Simulation summary

1. Zr at the Σ11 (113)[1-10] symmetric tilt grain boundary in fcc Al, one solute atom per 0.93 nm²: RPBE (remark: the same calculation in r2SCAN missed its lab check; may depend on the cell's size) segregation energy from a substitutional site in bulk Al (negative if bound) (most stable site) -0.21 eV